Fm-3m BaS(100) on P42/mnm TiO2(100) was studied in r²SCAN+rVV10 with HSE06 band edges, where its VBO (BaS relative to TiO2) equals 2.56 eV and its CBO (BaS relative to TiO2) equals 2.25 eV.